{"formula": "Si(100)-(2×1), with one H on each dimer atom", "case": "band of the rock of CH3 bonded to C (mixed with the C-C stretch of CH3 bonded to C; the 3rd highest in wavenumber of 5 such; 5 modes per cell) at the reacting site after the step Si-H* + Mo(NtBu)2(NMe2)2 → Si-Mo(NtBu)2(NMe2)* + HNMe2, 1.2 nm² cell", "xc": "GGA-PBEsol", "remark": "not checked against measurements; the product may have lower forms; rough, from few k-points", "per-cell infrared absorption intensity summed over x and y in the surface plane [km/mol]": 2.3}
{"formula": "aminated m-HfO2(001) (bridging NH2: 3.8 nm⁻², bridging OH: 3.8 nm⁻²)", "case": "band of the symmetric N-H stretch of weakly hydrogen-bonded NH2 bonded to two Hf (2 modes per cell) at the reacting site after the step N-H* + HfCl4 → N-HfCl3* + HCl, simulation cell of 1.1 nm²", "xc": "r2SCAN+rVV10", "remark": "not checked against measurements; the product may have lower forms", "IR intensity per cell with the field normal to the surface [km/mol]": 21}
{"formula": "α-cristobalite SiO2(101) with 4.9 single silanols per nm²", "case": "band of the skeletal bend at W bonded to five F and O (mixed with the torsion of OH bonded to Si; one mode per cell) at the reacting site after the step O-SiMe3* + WF6 → O-WF5* + SiMe3F (earlier: SiMe3(NMe2) binds at O-H and loses NMe2 as HNMe2), 1.6 nm² cell", "xc": "GGA-PBEsol", "remark": "not checked against measurements; the product may have lower forms; less sure, as it couples to atoms that were held; rough, from few k-points", "per-cell infrared absorption intensity summed over x and y in the surface plane [km/mol]": 8.7}
{"formula": "β-Si3N4(0001) (OH: 6.0 nm⁻², NH: 6.0 nm⁻²)", "case": "band of the antisymmetric Si-N stretch of NH bonded to two Si (mixed with the Si-O stretch of OH bonded to Si; one mode per cell) at the reacting site before the step O-H* + HfCl4 → O-HfCl3* + HCl, simulation cell of 1.5 nm²", "xc": "GGA-PBEsol", "remark": "not checked against measurements", "IR intensity per cell with the field normal to the surface [km/mol]": 18}
{"formula": "bare (110)-oriented Mo", "case": "band of the umbrella of CH3 bonded to C (4 modes per cell) at the reacting site after the step SiH3(NiPr2) → SiH3* + NiPr2*, simulation cell of 1.1 nm²", "xc": "rev-vdW-DF2", "remark": "not checked against measurements; the product may have lower forms", "IR intensity per cell with the field normal to the surface [km/mol]": 3.6}
{"formula": "bare (0001)-oriented Ru", "case": "band of the bend of CH bonded to two C and Co (mixed with the C-C stretch of CH bonded to two C and Co; the highest in wavenumber of 6 such; 2 modes per cell) at the reacting site after the step CoCp(CO)2 → Co(C5H5)(CO)* + CO*, simulation cell of 1.0 nm²", "xc": "r2SCAN+rVV10", "remark": "not checked against measurements; the product may have lower forms", "IR intensity per cell with the field normal to the surface [km/mol]": 0.2}
{"formula": "amorphous InGaZnO4 with 6.9 OH per nm²", "case": "band of the O-H stretch of OH bonded to Ga and In (one mode per cell) at the reacting site after the step O-HfCl3* + H2O → O-HfCl2(OH)* + HCl (earlier: HfCl4 binds at O-H and loses Cl as HCl), 1.2 nm² cell", "xc": "GGA-PBEsol", "remark": "not checked against measurements; one small patch, and a learned potential made the glass; other bonds also changed, which the equation doesn't show; the product may have lower forms", "IR intensity per cell with the field normal to the surface [km/mol]": 21}
{"formula": "bare (111)-oriented Rh", "case": "band of the bend of CH bonded to two C and Ru (mixed with the C-C stretch of CH bonded to two C and Ru; the highest in wavenumber of 6 such; 2 modes per cell) at the reacting site after the step RuCp2 → Ru(C5H5)* + C5H5*, simulation cell of 1.0 nm²", "xc": "r2SCAN+rVV10", "remark": "not checked against measurements; the product may have lower forms", "IR intensity per cell with the field normal to the surface [km/mol]": 0.0}
{"formula": "GaN(0001) with Ga on-top site coverages θ(NH2) = 0.75 and θ(NH3) = 0.25", "case": "band of the Ga-N stretch of NH2 bonded to Ga (mixed with the torsion of NH2 bonded to Ga; 11 modes per cell), simulation cell of 1.0 nm²", "xc": "rev-vdW-DF2", "remark": "not checked against measurements; the slab has an unscreened polarization field", "IR intensity per cell with the field normal to the surface [km/mol]": 99}